First-principles data

h-boron nitride, B_N–H_i pair, at the measured lattice, charge 0, spin 1/2, about Cs symmetry, nucleus: B with 2 N at 1.43 to 1.44 Å and 1 B at 1.59 Å, 1.59 Å from the atom with the most spin, mean of 2 alike | HSE | ¹¹B nuclear quadrupole coupling eQV_zz/h: 4.51 MHz | EFG asymmetry parameter η: 0.34 | N↑ − N↓ in the atom's Voronoi cell: 0.026 electrons | net s-electron spin within the atom's projector augmented-wave sphere: -0.003 electrons | integrated p spin density inside the atomic PAW sphere: 0.003 electrons